First-principles data

At the r²SCAN+rVV10 level, F2 adsorbed on bare hexagonal La2O3(0001) (coverage 0.83 per nm², reacted: split into 2 × F (on La), 1 F-F bond opened) shows a dispersion component of the adsorption energy from the nonlocal correlation functional of -0.11 eV.